Computed values

According to binary-encounter-Bethe (BEB) theory on Hartree-Fock orbitals with an ωB97M-V threshold, gaseous Y(NH2)3 (name: triamidoyttrium) (remark: not checked against measurements; Hartree-Fock's electronic state may differ from DFT's) has an electron-impact ionization rate coefficient (Maxwellian electrons, kT = 2 eV) of 5.4e-16 m³/s, an electron-impact ionization rate coefficient (Maxwellian electrons, kT = 3 eV) of 3.7e-15 m³/s, an electron-impact ionization rate coefficient (Maxwellian electrons, kT = 5 eV) of 2e-14 m³/s and an electron-impact ionization rate coefficient (Maxwellian electrons, kT = 10 eV) of 9.4e-14 m³/s. At the binary-encounter-Bethe (BEB) theory on Hartree-Fock orbitals with an ωB97M-V threshold level, gaseous MgCl(OiPr) (name: chloro(isopropoxo)magnesium) (remark: not checked against measurements) shows an electron-impact ionization rate coefficient (Maxwellian electrons, kT = 2 eV) of 3.6e-16 m³/s, an electron-impact ionization rate coefficient (Maxwellian electrons, kT = 3 eV) of 3e-15 m³/s, an electron-impact ionization rate coefficient (Maxwellian electrons, kT = 5 eV) of 2e-14 m³/s and an electron-impact ionization rate coefficient (Maxwellian electrons, kT = 10 eV) of 1.1e-13 m³/s. At the binary-encounter-Bethe (BEB) theory on Hartree-Fock orbitals with an ωB97M-V threshold level, gaseous P(OH)2 (name: dihydroxophosphorus) (remark: not checked against measurements) shows an electron-impact ionization rate coefficient (Maxwellian electrons, kT = 2 eV) of 3.8e-16 m³/s, an electron-impact ionization rate coefficient (Maxwellian electrons, kT = 3 eV) of 2e-15 m³/s, an electron-impact ionization rate coefficient (Maxwellian electrons, kT = 5 eV) of 1e-14 m³/s and an electron-impact ionization rate coefficient (Maxwellian electrons, kT = 10 eV) of 4.6e-14 m³/s. According to binary-encounter-Bethe (BEB) theory on Hartree-Fock orbitals with an ωB97M-V threshold, gaseous ZnCl(OMe) (name: chloro(methoxo)zinc) (remark: not checked against measurements) has an electron-impact ionization rate coefficient (Maxwellian electrons, kT = 2 eV) of 1.7e-16 m³/s, an electron-impact ionization rate coefficient (Maxwellian electrons, kT = 3 eV) of 1.6e-15 m³/s, an electron-impact ionization rate coefficient (Maxwellian electrons, kT = 5 eV) of 1.1e-14 m³/s and an electron-impact ionization rate coefficient (Maxwellian electrons, kT = 10 eV) of 6.3e-14 m³/s. At the binary-encounter-Bethe (BEB) theory on Hartree-Fock orbitals with an ωB97M-V threshold level, gaseous Rh(MeCp) (name: (methylcyclopentadienyl)rhodium) (remark: not checked against measurements; Hartree-Fock's electronic state may differ from DFT's) shows an electron-impact ionization rate coefficient (Maxwellian electrons, kT = 2 eV) of 1.5e-15 m³/s, an electron-impact ionization rate coefficient (Maxwellian electrons, kT = 3 eV) of 7.8e-15 m³/s, an electron-impact ionization rate coefficient (Maxwellian electrons, kT = 5 eV) of 3.7e-14 m³/s and an electron-impact ionization rate coefficient (Maxwellian electrons, kT = 10 eV) of 1.6e-13 m³/s. At the binary-encounter-Bethe (BEB) theory on Hartree-Fock orbitals with an ωB97M-V threshold level, gaseous SnMe3(NC4H8) (name: trimethyl(pyrrolidino)tin) (remark: not checked against measurements) shows an electron-impact ionization rate coefficient (Maxwellian electrons, kT = 2 eV) of 8.3e-16 m³/s, an electron-impact ionization rate coefficient (Maxwellian electrons, kT = 3 eV) of 5.6e-15 m³/s, an electron-impact ionization rate coefficient (Maxwellian electrons, kT = 5 eV) of 3.4e-14 m³/s and an electron-impact ionization rate coefficient (Maxwellian electrons, kT = 10 eV) of 1.7e-13 m³/s. At the binary-encounter-Bethe (BEB) theory on Hartree-Fock orbitals with an ωB97M-V threshold level, gaseous Ir(PF3) (name: (trifluorophosphine)iridium) (remark: not checked against measurements; Hartree-Fock's electronic state may differ from DFT's) shows an electron-impact ionization rate coefficient (Maxwellian electrons, kT = 2 eV) of 4.2e-16 m³/s, an electron-impact ionization rate coefficient (Maxwellian electrons, kT = 3 eV) of 2.9e-15 m³/s, an electron-impact ionization rate coefficient (Maxwellian electrons, kT = 5 eV) of 1.6e-14 m³/s and an electron-impact ionization rate coefficient (Maxwellian electrons, kT = 10 eV) of 7.7e-14 m³/s. At the binary-encounter-Bethe (BEB) theory on Hartree-Fock orbitals with an ωB97M-V threshold level, gaseous Sn(dmamp) (name: (1-dimethylamino-2-methyl-2-propoxo)tin) (remark: not checked against measurements) shows an electron-impact ionization rate coefficient (Maxwellian electrons, kT = 2 eV) of 2.8e-15 m³/s, an electron-impact ionization rate coefficient (Maxwellian electrons, kT = 3 eV) of 1.1e-14 m³/s, an electron-impact ionization rate coefficient (Maxwellian electrons, kT = 5 eV) of 4.4e-14 m³/s and an electron-impact ionization rate coefficient (Maxwellian electrons, kT = 10 eV) of 1.8e-13 m³/s. According to binary-encounter-Bethe (BEB) theory on Hartree-Fock orbitals with an ωB97M-V threshold, gaseous WF4(OH) (name: tetrafluoro(hydroxo)tungsten) (remark: not checked against measurements; Hartree-Fock's electronic state may differ from DFT's) has an electron-impact ionization rate coefficient (Maxwellian electrons, kT = 2 eV) of 5.9e-17 m³/s, an electron-impact ionization rate coefficient (Maxwellian electrons, kT = 3 eV) of 5.1e-16 m³/s, an electron-impact ionization rate coefficient (Maxwellian electrons, kT = 5 eV) of 4.5e-15 m³/s and an electron-impact ionization rate coefficient (Maxwellian electrons, kT = 10 eV) of 3.4e-14 m³/s. According to binary-encounter-Bethe (BEB) theory on Hartree-Fock orbitals with an ωB97M-V threshold, gaseous BiF2 (name: bismuth difluoride) (remark: not checked against measurements) has an electron-impact ionization rate coefficient (Maxwellian electrons, kT = 2 eV) of 1.8e-16 m³/s, an electron-impact ionization rate coefficient (Maxwellian electrons, kT = 3 eV) of 1.2e-15 m³/s, an electron-impact ionization rate coefficient (Maxwellian electrons, kT = 5 eV) of 6.9e-15 m³/s and an electron-impact ionization rate coefficient (Maxwellian electrons, kT = 10 eV) of 3.5e-14 m³/s. At the binary-encounter-Bethe (BEB) theory on Hartree-Fock orbitals with an ωB97M-V threshold level, gaseous Rh(CO)2(NO) (name: dicarbonyl(nitrosyl)rhodium) (remark: not checked against measurements; Hartree-Fock's electronic state may differ from DFT's) shows an electron-impact ionization rate coefficient (Maxwellian electrons, kT = 2 eV) of 3.6e-16 m³/s, an electron-impact ionization rate coefficient (Maxwellian electrons, kT = 3 eV) of 2.5e-15 m³/s, an electron-impact ionization rate coefficient (Maxwellian electrons, kT = 5 eV) of 1.5e-14 m³/s and an electron-impact ionization rate coefficient (Maxwellian electrons, kT = 10 eV) of 7.7e-14 m³/s. At the binary-encounter-Bethe (BEB) theory on Hartree-Fock orbitals with an ωB97M-V threshold level, gaseous In(NHMe) (name: (methylamido)indium) (remark: not checked against measurements) shows an electron-impact ionization rate coefficient (Maxwellian electrons, kT = 2 eV) of 8.1e-16 m³/s, an electron-impact ionization rate coefficient (Maxwellian electrons, kT = 3 eV) of 4.4e-15 m³/s, an electron-impact ionization rate coefficient (Maxwellian electrons, kT = 5 eV) of 2.1e-14 m³/s and an electron-impact ionization rate coefficient (Maxwellian electrons, kT = 10 eV) of 8.3e-14 m³/s.